DFT results

## vanadium disulfide in P-3m1, ultrathin sheet, 1L
LDA results
enthalpy of formation: -1.01 eV atom⁻¹